the 180° domain wall on (010) in polar orthorhombic (Pca21) HfO2, with the tetragonal pattern reversed and the polar layers shifted by half a cell, at -3% biaxial strain across the polar axis; r2SCAN+rVV10 (remark: not checked against measurements); cross-wall polarization change (O staying in its cation tetrahedron) 126.9 μC/cm2; interfacial expansion normal to the DW 6 pm
amorphous oxide with a metal composition of In:Ga:Zn = 2:1:1, O atom (bonded to 1 In, 1 Ga and 2 Zn; 3.28 Å from the defect) at an O vacancy (charge 0; the missing O was bonded to 1 In and 2 Ga; nearest metals In at 1.5 Å, Ga at 1.7 Å, Ga at 2.8 Å, Zn at 3.2 Å and Zn at 3.3 Å); HSE06 on r2SCAN geometries (remark: such values missed their lab check; a learned potential made the glass); ¹⁷O quadrupolar coupling constant C_Q 2.79 MHz
c-Si, calcium on a lattice site; G0W0 from r2SCAN + r2SCAN relaxation energies (remark: a charge may not be stable; not converged with the cell's size; not checked against measurements); E(+2/+1) - E<sub>VBM</sub> 0.04 eV; E(+1/0) - E<sub>VBM</sub> 0.61 eV; acceptor ionization energy (0/-1) 0.75 eV; E(-1/-2) - E<sub>VBM</sub> 1.17 eV
the reaction CHNH2* → NH2* + CH* on Co/Si-terminated CoSi(100); harmonic transition-state theory on r2SCAN+rVV10//rev-vdW-DF2 (remark: the same calculation in rev-vdW-DF2 missed its lab check on barriers; the slab's lower magnetic state isn't used); log10 k<sub>f</sub>(200 °C) in s⁻¹ -0.3; log10 k<sub>f</sub>(300 °C) in s⁻¹ 2.2; log10 k<sub>f</sub>(400 °C) in s⁻¹ 3.9
an isolated pair of neutral H and Ni atoms, lowest electronic state found, relative to the separate atoms; scalar-relativistic Hartree-Fock (remark: not checked against measurements); interaction energy at a separation of 1.2 Å 0.625 eV
AlIr in Pm-3m, No. 221, interstitial nitrogen (N<sub>i</sub>) diffusion; PBEsol + harmonic transition-state theory on rescaled r2SCAN geometries and vibrations (remark: not checked against measurements; the real crystal is probably full of vacancies, unlike this ideal one; most of the impurity would be trapped at vacancies, so a measured diffusivity would be lower); base-10 logarithm of the diffusivity D (m²/s) at 100 °C -14.6; base-10 logarithm of the diffusivity D (m²/s) at 400 °C -11.1; base-10 logarithm of the diffusivity D (m²/s) at 800 °C -9.5; Arrhenius activation energy E<sub>a</sub> of diffusion at 400 °C 0.58 eV; log₁₀[D₀/(m² s⁻¹)] at 400 °C -6.8
α-In2Se3-type monolayer of Ga2Se3 in its polar form, the polar form is taken with its fourfold metal below and sixfold above, in an applied vertical field D/ε0, positive upward, atoms held fixed; HSE06 on r2SCAN+rVV10 geometries (remark: not checked against measurements); calculated band-gap energy at -2 V/nm 1.926 eV; calculated band-gap energy at 0 V/nm 1.862 eV; calculated band-gap energy at 2 V/nm 1.794 eV
amorphous InGaZnO<sub>4</sub> (a-InGaZnO<sub>4</sub>), O atom (neighbours Ga at 1.82 Å (which has 3 O), Ga at 1.83 Å (4 O), In at 2.17 Å (6 O); 2.75 Å from the defect) at an O vacancy (charge +1; the missing O was bonded to 1 Ga and 3 Zn; nearest metals Ga at 1.6 Å, Zn at 2.0 Å, Zn at 2.7 Å, Zn at 2.8 Å and Ga at 3.6 Å); LAK on r2SCAN geometries (remark: not checked against measurements; a learned potential made the glass; this form is never the stable one in HSE06); A<sub>iso</sub>(¹⁷O) -31.4 MHz; smallest-magnitude ¹⁷O A-tensor principal component -19.8 MHz; ¹⁷O HFC tensor principal value of intermediate magnitude -20.1 MHz; ¹⁷O hyperfine coupling A<sub>zz</sub> (largest-magnitude principal value) -54.5 MHz
gaseous TaO(OMe)2⁻, singlet, anion of: dimethoxooxotantalum; ωB97X-D3(BJ); Hirshfeld charge on Ta 0.17 e; Hirshfeld partial charge on the terminal oxygen bound to the central tantalum -0.53 e; Hirshfeld charge summed over the atoms of a single methoxo ligand -0.32 e
amorphous Si<sub>3</sub>N<sub>4</sub>, surface groups: 4.3 NH<sub>2</sub>/nm² + 4.3 NH/nm², reaction N-H* + Ru(tmm)(CO)3 → N-Ru(CO)3(tmm·H)* (Ru(tmm)(CO)3 = tricarbonyl(trimethylenemethane)ruthenium) at a full inhibitor layer of benzenethiol (bound by PhSH + NH2* → C6H5S* + NH3; 3.4 per nm²), less one molecule per cell,, 1.16 nm² cell; optB88-vdW//r2SCAN+rVV10 (remark: not checked against measurements; its edge-sharing tetrahedra may be unusually reactive; one patch of a glass that a learned potential made; the slab has a lower form); saddle-point energy relative to the isolated reactants 0.71 eV; activation barrier relative to the adsorbed state 1.40 eV; change in transition-state energy due to the inhibitor (inhibited − uninhibited, most favorable site on each) 0.58 eV; energy change of reaction from isolated reactants to adsorbed products -0.05 eV
amorphous oxide with a metal composition of In:Ga:Zn = 4:1:1, Zn atom (bonded to 4 O; 2.80 Å from the defect) at an O vacancy holding one H (charge +1; as H on metal; the missing O was bonded to 3 In and 1 Ga; nearest metals In at 2.2 Å, In at 2.3 Å, Zn at 2.8 Å, In at 2.8 Å and Ga at 3.3 Å); DFT (r2SCAN) (remark: not checked against measurements; a learned potential made the glass; without the cell's charged background, about 0.2 eV higher per unit of positive charge; with the core hole its sign may differ); ΔE<sub>B</sub>(Zn 1s, initial state) with respect to the pristine-film Zn average 0.10 eV; initial-state chemical shift of the Zn 1s XPS binding energy from the same atom's defect-free value 0.21 eV
Ta_Rh in the outermost atomic layer of Rh(110); rev-vdW-DF2; vertical position of Ta above the clean surface's outermost atoms -0.02 Å; displacement Δr of Ta from its nominal lattice site 0.02 Å; distance from the tantalum atom to its nearest rhodium neighbor 2.54 Å; partial charge on Ta from Bader analysis 1.25 e; largest atomic displacement in the host lattice 0.05 Å
low quartz (O<sub>2</sub>Si), chromium-on-silicon substitution, charge +1, spin 1/2, about C2 symmetry, nucleus: Cr with 4 O at 1.67 to 1.68 Å, part of the defect and with the most spin; hybrid DFT (HSE06) (remark: transition-metal guests' couplings missed their lab check; the orbital term is left out, and may be large); ⁵³Cr hyperfine tensor eigenvalue with the smallest absolute value -25.6 MHz; intermediate-magnitude principal HFCC A<sub>ii</sub>(⁵³Cr) 37.4 MHz; largest-magnitude principal HFCC A<sub>ii</sub>(⁵³Cr) 57.9 MHz; core contribution to the hyperfine constant A<sub>iso</sub>(⁵³Cr) 50.2 MHz
the reaction Si2Cl6* → SiCl2SiCl3* + Cl* on Si-terminated TiSi(210) (axes b < c < a); RPBE//rev-vdW-DF2 (remark: DFT didn't follow the whole path; the saddle is mainly another motion than the bond's breaking; the reactant is unbound in this method, so this means little); reaction barrier measured from the adsorbed reactant 0.27 eV
dissociation of adsorbed Ru(C2H5)Cl3 into adsorbed RuCl3 and C2H5 on the Al-terminated RuAl(100) surface; harmonic transition-state theory on optB88-vdW//rev-vdW-DF2 (remark: the same calculation in rev-vdW-DF2 missed its lab check on barriers); log10 k<sub>f</sub>(200 °C) in s⁻¹ -0.1; log10 k<sub>f</sub>(300 °C) in s⁻¹ 2.4; log10 k<sub>f</sub>(400 °C) in s⁻¹ 4.1
gas-phase reaction Zr(OH)4 → Zr(OH)3 + OH; a collision-limit estimate on r2SCAN-D4//PBE0-D3(BJ) (remark: not checked against measurements); log10 k<sub>∞</sub> (s⁻¹), upper bound, 200 °C -39.4; log10 k<sub>∞</sub> (s⁻¹), upper bound, 300 °C -29.7; log10 k<sub>∞</sub> (s⁻¹), upper bound, 400 °C -22.9
Ge<sub>2</sub>NiSr in Cmcm, No. 63, r2SCAN structure, axes c < a < b; LAK + Boltzmann transport with a constant mean free path (remark: the same calculation in r2SCAN missed its lab check; a component's sign depends on the scattering that is assumed; so anisotropic that a polycrystal's value can lie far from the mean); weak-field ordinary Hall coefficient at 295 K with the magnetic field along the a axis 2.33 ×10⁻¹⁰ m³/C; ordinary R<sub>H</sub> (B ∥ b, B → 0, 295 K) -0.150 ×10⁻¹⁰ m³/C; low-field ordinary R<sub>H</sub> (295 K, H ∥ c) -0.196 ×10⁻¹⁰ m³/C; ordinary ⟨R<sub>H</sub>⟩ (295 K, B → 0, orientation average) 0.661 ×10⁻¹⁰ m³/C
gas-phase DEA channel Zr(OH)<sub>3</sub> + e⁻ → Zr(OH)<sub>2</sub>⁻ + OH; B2GP-PLYP-D3(BJ)//ωB97X-D3(BJ) (remark: not checked against measurements); 0 K thermochemical threshold energy 5.16 eV
CO adsorbed on W(110); rev-vdW-DF2 (remark: this method missed its lab check); binding energy to the surface (negative if bound) -2.05 eV; formation energy taking CH<sub>4</sub>(g), H<sub>2</sub>O(g) and H<sub>2</sub>(g) as reference states 0.70 eV
Si(CH<sub>3</sub>)<sub>2</sub> adsorbed on Al-terminated theta-CuAl<sub>2</sub>(001); optB88-vdW//rev-vdW-DF2 (remark: the same calculation in rev-vdW-DF2 missed its lab check); formation energy taking CH<sub>4</sub>(g), SiH<sub>4</sub>(g) and H<sub>2</sub>(g) as reference states 0.00 eV
a-In-Ga-O (cation ratio In:Ga = 2:1), Ga atom (neighbours O at 1.82, 1.84, 1.84 and 1.88 Å; nearest metal In at 3.05 Å; 4.82 Å from the defect) at an O vacancy (charge +1; the missing O was bonded to 2 In and 2 Ga; nearest metals Ga at 1.8 Å, Ga at 1.9 Å, In at 2.6 Å, In at 2.9 Å and Ga at 3.4 Å); DFT (r2SCAN) (remark: a learned potential made the glass; this form is never the stable one in HSE06); s-projected atomic spin population (PAW sphere) 0.004 electrons; p-orbital spin population in the atom's PAW sphere 0.005 electrons; on-site d spin population (PAW sphere) 0.001 electrons
initially bare Au(100), after adsorbing 5.9 Br per nm², reaction 1/2 Br2(g) → Br(surface), 1.34 nm² cell; r2SCAN+rVV10 (remark: this method missed its lab check); average reaction energy from zero to this coverage -1.47 eV; avg. reaction energy, initial coverage 3.0 nm⁻², final coverage as stated -1.37 eV
the reaction CH3C(O)2CHC(CH3)O* → acac* + O* on Ru(10-15), acac: acetylacetonate; rev-vdW-DF2 (remark: not checked against measurements); reaction energy for separately adsorbed reactants and products -0.90 eV
non-crystalline Si<sub>4</sub>O<sub>5</sub>N<sub>2</sub>, reaction Si-N + H2O → Si-OH + H-N of one molecule with one Si-N bond, at one 1.73 Å bond picked as typical, with the attacked Si bonded to 2 O and 2 N, and the leaving N to 3 Si at angles of 131° and 131° to the bond; transition-state theory on r2SCAN+rVV10 (remark: not checked against measurements; a learned potential made the glass; rough, as the saddle's unstable mode wasn't resolved; the attacked bond doesn't fully break; a higher saddle may lie on the way; no tunnelling or back reaction); log10 of the attempt frequency in s⁻¹ at 900 °C, including the zero-point energy factor 11.8